Calculated properties

| formula | space group | system | functional | result | experimental value |
|---|---|---|---|---|---|
| NaHF2 (sodium bifluoride) | R-3m, No. 166 | - | r2SCAN | lowest optical phonon at the zone centre (negative if imaginary) 160.9 cm⁻¹; mean electronic relative permittivity 1.693; long-wavelength refractive index (mean over directions) 1.301; birefringence (extraordinary less ordinary index) 0.072 | refractive index = 1.26 (at 589 nm, middle principal value) |
| perovskite cesium cadmium fluoride | - | +3.6% shear deformation between [001] and [110] | PBE | lowest optical phonon at the zone centre (negative if imaginary) 66.97 cm⁻¹; mean electronic relative permittivity 2.612; long-wavelength refractive index (mean over directions) 1.616 | - |
| SiSn | C2/c, No. 15 | (001) in-plane biaxial strain of +0.5% | GFN1-xTB (tight binding) | lowest optical phonon at the zone centre (negative if imaginary) 21.53 cm⁻¹ | - |
| NaBiS2 | R-3m | +1.6% biaxial strain in the (0001) plane, other dimensions held | PBEsol | lowest optical phonon at the zone centre (negative if imaginary) 83.09 cm⁻¹; mean electronic relative permittivity 8.659; long-wavelength refractive index (mean over directions) 2.943 | - |
| CaMg2Bi2 | P-3m1 | - | PBEsol+D3 | lowest optical phonon at the zone centre (negative if imaginary) 61.19 cm⁻¹ | - |
| zinc-blende GaP | F-43m | +2% uniaxial strain along [110] | r2SCAN | lowest optical phonon at the zone centre (negative if imaginary) 353.4 cm⁻¹ | - |
| IrCuAl2 | P3m1 | - | SevenNet-0 (machine-learned potential) | lowest optical phonon at the zone centre (negative if imaginary) 87.57 cm⁻¹ | - |
| SiGe | I-4m2, No. 119 | - | GFN1-xTB (tight binding) | lowest optical phonon at the zone centre (negative if imaginary) 93.86 cm⁻¹ | - |